Computed values

| crystal | space group | method | theoretical bandgap [eV] |
|---|---|---|---|
| Bi2Au3La3AsH3 | R3 | GGA-PBEsol | 0.40 |